Simulation summary

[r2SCAN meta-GGA] CoIr3Ge4 [Pm]: average distance from Co to its 6 nearest neighbors = 2.450 Å, average distance from Ir to its 6 nearest neighbors = 2.519 Å
[r2SCAN meta-GGA] BaCoIrCu [Cm]: average distance from Co to its 6 nearest neighbors = 2.470 Å
[r2SCAN meta-GGA] Co3IrGe4 [Pm]: average distance from Co to its 6 nearest neighbors = 2.401 Å, average distance from Ir to its 6 nearest neighbors = 2.500 Å
[r2SCAN+rVV10] MnCoNi2Te8 [C2/m] (remark: not the ground state): average distance from Co to its 6 nearest neighbors = 2.557 Å, average distance from Mn to its 6 nearest neighbors = 2.672 Å